DFT results

compound  space group  system  functional  remark  result
Si-N bond-breaking reaction in wet etching of silicon nitride by aqueous F⁻ (cluster model Si(NH₂)(OH)₂-NH₂)  -  with 3 extra explicit water molecules and 1 M etchant, via an associative route  r2SCAN-D4/SMD//B3LYP-D4  this method missed its lab check  Gibbs free energy of the reactant complex relative to the separated reactants at 25 °C 9.4 kJ/mol; Gibbs free energy change at 25 °C from the separated reactants to transition state 1 (Si-F bond-forming step) 52.3 kJ/mol; ΔG(INT1, adduct) at 25 °C relative to separated reactants 29.7 kJ/mol; G(TS2) − G(separated reactants) for H transfer at 25 °C 30.9 kJ/mol; relative Gibbs energy of the adduct INT2 (25 °C, separated reactants as zero) 19.5 kJ/mol; G(INT3, adduct) − G(separated reactants) at 25 °C 15.2 kJ/mol
clean (101̄0)-oriented AlN surface  -  surface Al atom (bonded to 3 N, and to F of the adsorbate; 0.1 Å above the adsorbate-free surface's top heavy atom; Al-N 1.84 to 1.91 Å, Al-adsorbate F 1.71 Å; one of 2 alike) beside reacted WF6 (split into F4W (on Al and N) and 2 × F (on Al)), surface coverage 1.08 nm⁻²  r2SCAN on r2SCAN+rVV10 geometries  other products may be lower  ground-state QTAIM charge of Al 2.44 e; Bader charge on core-ionised Al, counting the hole's positive charge 2.79 e
Nb₂C  P3̄m1  relaxed using the r2SCAN functional  r2SCAN+SOC  the lattice has imaginary phonons at 295 K in one or more functionals  product of bulk resistivity and electron mean free path for current along a, with constant mean free path 28.5 ×10⁻¹⁶ Ω m²; resistivity–mean free path product for transport along c, constant-λ approximation 23.9 ×10⁻¹⁶ Ω m²; ρ·λ (constant-MFP model, with ρ taken as 3/Tr σ) 26.7 ×10⁻¹⁶ Ω m²
amorphous In-Zn-O with In:Zn = 1:3  -  O atom (bonded to 2 In and 2 Zn at 1.96 to 2.18 Å), melt-quench model no. 4, without defects  HSE06 on r2SCAN geometries  such values missed their lab check; a learned potential made the glass  ¹⁷O quadrupole coupling C_Q (eQV_zz/h) -3.07 MHz
bare ruthenium(0001)  -  reaction Ru(chd)(CO)3 → Ru(chd)(CO)2* + CO* (Ru(chd)(CO)3 = tricarbonyl(1,3-cyclohexadiene)ruthenium) at a full inhibitor layer of pyridine (bound by pyridine → pyridine*; 2.5 per nm²), slab cell with a surface area of 1.57 nm²  r2SCAN+rVV10  not checked against measurements; the inhibitors move aside, over an unknown barrier  ΔE_rxn (separated reactants → adsorbed products) -2.54 eV
polar Pca2₁ phase of ZrO₂ with 6.25 cat.% Ge  -  (001) layer biaxially strained by -1%, one Zr₃₀Ge₂O₆₄ quasirandom cell, no configurational averaging  r²SCAN  not checked against measurements  a-axis lattice constant 5.265 Å; b-axis lattice parameter 5.003 Å; lattice constant c 5.112 Å
Ga_B–V_N complex in free-standing monolayer h-BN  -  -  r2SCAN+rVV10  not checked against measurements  formation energy when neutral (from solid Ga, α-B and N2 gas) 8.36 eV
Ga₁₂PdY₄  Im3̄m  -  r²SCAN  -  cell parameter a 8.582 Å
shorted metal-ferroelectric-metal structure of Pca2_1 HfO₂(001) with Cu(111) as top and bottom electrodes  -  sharp-interface monodomain model, 8 cation planes, fcc Cu strained to the film's in-plane cell, cubic fluorite reference for P  PBEsol with a finer k-mesh on r2SCAN+rVV10 geometries  the same calculation in r2SCAN+rVV10 missed its lab check; the electrode is strained by up to 5.3%; includes any change in the interface's bonding  change in electron Schottky barrier height on polarization reversal (P away from minus toward the electrode) -0.23 eV
Al3Sc  Pm-3m  free-standing 1.89 nm thick (111) film, 8 atomic layers, with 3.5 O atoms/nm² adsorbed in an ordered layer on the top face, 300 K, current along [10-1], by projection on atomic spheres  r²SCAN  -  fraction of the ballistic conductance carried by the adsorbed O atoms 1.4 %; proportion of the total ballistic conductance G_bal on the Al and Sc atoms of plane 1 from the top 11.2 %; proportion of the total ballistic conductance G_bal on the Al and Sc atoms of plane 2 from the top 12.0 %; proportion of the total ballistic conductance G_bal on the Al and Sc atoms of plane 3 from the top 10.3 %; proportion of the total ballistic conductance G_bal on the Al and Sc atoms of plane 4 from the top 11.6 %; proportion of the total ballistic conductance G_bal on the Al and Sc atoms of plane 5 from the top 11.5 %
the gas-phase dissociative ionization e⁻ + InF(OH) → In(OH) + F⁺ + 2 e⁻  -  -  r2SCAN-D4//ωB97X-D3(BJ)  not checked against measurements  0 K thermochemical limit for the reaction 20.58 eV
the reaction Ni(CO)4* → Ni(CO)3* + CO* on Al/Ni-terminated NiAl(110) precovered with 6.4 CO per nm²  -  0.94 nm² cell  harmonic transition-state theory on r2SCAN+rVV10//rev-vdW-DF2  the same calculation in rev-vdW-DF2 missed its lab check on clean surfaces' barriers; may be too fast, as any rise to the separated fragments isn't counted  log10 k_fwd (s⁻¹) at 200 °C 9.0; log10 k_fwd (s⁻¹) at 300 °C 9.2; log10 k_fwd (s⁻¹) at 400 °C 9.4
a-InGaZnO₄ with 6.9 OH/nm²  -  reaction O-AlMe(OiPr)* + H2O → O-Al(OH)(OiPr)* + CH4 (co-reactant's ligand exchange; following O-H* + AlMe2(OiPr) → O-AlMe(OiPr)* + CH4; the grafted Al is bonded to two O of the surface), lateral cell area of 1.16 nm²  r2SCAN+rVV10  this method missed its lab check on barriers; one patch of a glass that a learned potential made  activation energy with respect to the adsorbed reactant 1.29 eV; relative energy of the transition state (zero = separated reactants) 0.37 eV; reverse activation energy from the adsorbed products 1.99 eV
hcp Ru(0001) / 4 atomic planes of Mo2N (fcc metal with ordered N in half of its octahedral holes)(001) / hcp Ru(0001) junction  -  films in order from the bottom, supercell of 17/6/17 surface cells, strained ≤ 2.3% to match, close-packed rows of each film at 4° then 4° to those of the film below  r²SCAN  an idealized interface  interlayer gap between the Mo₂N and the upper Ru 2.30 Å; minimum N–Ru separation across the Mo₂N/upper Ru interface 2.15 Å; minimum Mo–Ru separation across the Mo₂N/upper Ru interface 2.45 Å
substitutional silicon at the Hf site in the 180° polarization domain wall lying on (100) in Pca2_1 Hf₀.₅Zr₀.₅O₂  -  wall preserving the tetragonal pattern and polar-layer registry, alternating cation layers stacked along c, defect of charge 0 at (0, 0, 0) in the nonpolar parent cell, one per 51 Å² of wall  LDA on r2SCAN+rVV10 geometries  not checked against measurements; the defect partly reverses its neighbours; the wall slides freely from some places; the fixed cell favours places midway through a step; the wall is held partway through a step, so it depends on the defects' spacing  defect–domain-wall binding energy (positive = attractive) 0.412 eV
reaction SiCH3* + H* → CH4* + Si* on Si-terminated C54-TiSi2(111)  -  -  harmonic transition-state theory on RPBE//rev-vdW-DF2  the surface itself rearranges  log10 of the reverse reaction rate per site in s⁻¹ at unit coverages and 300 °C -8.3
H loss from H₂O* to give OH* and H* on the Si-terminated (112) facet of tetragonal-phase MoSi₂ already carrying 12.1 O adatoms per nm²  -  lateral cell area: 1.24 nm²  optB88-vdW//rev-vdW-DF2  the same calculation in rev-vdW-DF2 missed its lab check on clean surfaces' barriers; the surface itself rearranges; the layer has a lower arrangement that the search missed; may include a further rebuilding of the surface  activation barrier relative to the adsorbed reactant 0.74 eV
vacancy-compensated antipolar Pbca-ZrO₂ (12.5 cation% La, 6.25 cation% Ce, 3.12% of O sites vacant)  -  no applied stress, one SQS realization with cell contents Zr₂₆La₄Ce₂O₆₂  HSE06 on r2SCAN+rVV10 geometries  not checked against measurements; the antipolar phase is strongly distorted  calculated band-gap energy (counting any defect levels) 3.6 eV
amorphous Si3N4 with 4.3 NH2 and 4.3 NH per nm²  -  reaction N-H* + Ru(EtCp)2 → N-Ru(EtCp)* + EtCpH (Ru(EtCp)2 = bis(ethylcyclopentadienyl)ruthenium), 1.16 nm² cell, gas at 10 Pa  transition-state theory on r2SCAN+rVV10  this method missed its lab check on sticking probabilities; a higher saddle may lie on the way; a lower path may exist; crowded by its periodic images; its edge-sharing tetrahedra may be unusually reactive; one patch of a glass that a learned potential made; the slab has a lower form  Arrhenius activation energy of the reaction from the adsorbed state at 250 °C 2.39 eV; log10 of the forward prefactor in s⁻¹ at 250 °C, with the adsorbed state as the initial state 12.3; log10 of the first-order rate constant for reaction of the adsorbed species, in s⁻¹, at 250 °C -10.8
interstitial Ru atom in amorphous SiOC with 9% C and no H  -  net charge 0, mean of per-cell minimum-energy sites  r²SCAN  the glass is a bond-switching model  Bader charge of Ru -0.15 e; total spin magnetic moment 0 Bohr magnetons
Mo(CO)₃ on the (110) surface of molybdenum  -  -  r2SCAN+rVV10//rev-vdW-DF2  the same calculation in rev-vdW-DF2 missed its lab check  ΔE_form (ref. Mo(s), CH₄(g), H₂O(g), H₂(g)) 2.81 eV
the aqueous cleavage of the Si-O bond of SiF3-OSi(OH)2F (a cluster model of SiO2) by water (helped by H3PO4)  -  3 further explicit waters, etchant at 1 mol/L, associative path  ωB97M-V/SMD//B3LYP-D4  this method missed its lab check; rough, as its top isn't a saddle  gas-phase electronic component of the free-energy barrier at 25 °C -40.4 kJ/mol; continuum solvation contribution to ΔG‡ at 25 °C 10.2 kJ/mol; ZPE contribution to ΔG‡ at 25 °C 7.8 kJ/mol; finite-temperature enthalpy correction to the Gibbs free energy barrier (without ZPVE) at 25 °C -2.0 kJ/mol; −TΔS‡ at 25 °C 62.9 kJ/mol
an O vacancy in amorphous In-Ga-Zn oxide (In:Ga:Zn = 3:1:2)  -  168-atom sample no. 5  DD-PBE0  a learned potential made the glass; not checked against measurements  (+2/0) charge transition level below the conduction band minimum, between the most stable site of each charge state 0.08 eV
a-In–Ga–Zn–O with cation ratio In:Ga:Zn = 1:1:2  -  Zn atom (bonded to 4 O and 1 H; to 4 O without the defect; 1.87 Å from the defect) at an O vacancy holding one H (charge -1; as H on metal; the missing O was bonded to 1 Ga and 2 Zn; nearest metals Zn at 1.6 Å, Zn at 1.9 Å, Ga at 2.0 Å, Zn at 2.9 Å and Ga at 3.3 Å)  r²SCAN  such values missed their lab check; a learned potential made the glass; it may ionize in a larger cell; metals trap two of the electrons, and in HSE06 such forms are almost never as stable as charge +1  ⁶⁷Zn C_Q 28.0 MHz; electric field gradient asymmetry parameter 0.41
SiO₂(101) surface (α-cristobalite) bearing 4.9 OH/nm² as single silanols  -  reaction O-TaCl4* + BEt3 → O-TaEtCl3* + BEt2Cl (ligand swap with a co-reactant; following O-H* + TaCl5 → O-TaCl4* + HCl; the grafted Ta is bonded to one O and one OH of the surface), lateral cell area of 1.63 nm²  r2SCAN+rVV10  not checked against measurements; a higher saddle may lie on the way  activation energy with respect to the adsorbed reactant 1.22 eV; relative energy of the transition state (zero = separated reactants) 0.62 eV; reverse activation energy from the adsorbed products 0.54 eV; effective energy barrier including the desorption step (largest climb from any state to any later state) 1.22 eV
ZrClI → ZrI + Cl (gas phase)  -  -  B2GP-PLYP-D3(BJ)//ωB97X-D3(BJ)  not checked against measurements; a ground state's spin is unsure  BDE(0 K) 5.38 eV
product adduct in the gas-phase ligand-exchange reaction of Rh(CH₂CHCH₂)₃ with AlH₃ to give RhH(CH₂CHCH₂)₂ and AlH₂(CH₂CHCH₂)  -  multiplicity: singlet  ωB97X-D3(BJ)  -  r_Al–C (bond formed during the reaction) 1.97 Å; Al–C Mayer BO (bond made in the reaction) 1.17
c-In₂O₃  -  Gaᵢ diffusion, path: the lowest for long-range travel, charge +3  r²SCAN  not checked against measurements  migration energy barrier 1.04 eV
heavily Sc-doped In₂O₃ (Ia-3) with 3.12% substitution on the In sublattice (9.5×10²⁰ cm⁻³)  -  ordered neutral dopants, site CN = 6 (O neighbors), undoped-host lattice (r2SCAN), site sym. 2, w/o SOC  LAK on r2SCAN geometries  the same calculation in HSE06 missed its lab check; another form is close in energy, and other methods may prefer it  calculated doping-induced band gap change between the host-like band edges 0.090 eV
3C-SiC  -  Pd substitutional on C (Pd_C), defects of charge +2, ignoring scattering from mobile carriers  HSE06 (partly with r2SCAN force constants) + T-matrix and Boltzmann transport  the same calculation in r2SCAN missed its lab check on dopants that give free carriers; the defect's scattering is probably a little low; may not be converged in the phonon mesh; rough, as it's largely extrapolated to long waves; from a small supercell, whose images affect the defect strongly  phonon thermal conductivity at room temperature and a defect density of 1 × 10²¹ cm⁻³ 52.0 W/m-K
gas-phase dissociative electron attachment e⁻ + SMe → CH3 + S⁻  -  parent molecule: methanethiyl radical  B2GP-PLYP-D3(BJ)//ωB97X-D3(BJ)  not checked against measurements  0 K thermochemical limit for the reaction 1.00 eV
the gas-phase dissociative ionization e⁻ + Zn(OH)(acac) → Zn(acac)⁺ + OH + 2 e⁻  -  acac: acetylacetonato  PBE0-D3(BJ)//ωB97X-D3(BJ)  not checked against measurements  0 K thermochemical limit for the reaction 10.88 eV